Computed values

With r2SCAN+rVV10, we obtain for the ligand transfer F* + SiCl3(CH3) → Cl* + SiFCl2(CH3), which hands Cl to a top Al atom (originally bonded to 5 F) on (011̄2) surface of α-AlF₃ at its pentacoordinate site (lateral cell area of 1.92 nm²) (remark: the ligand ends on another atom) a Cl–Al interatomic distance in the final state for the intended bonding pair of 3.81 angstrom.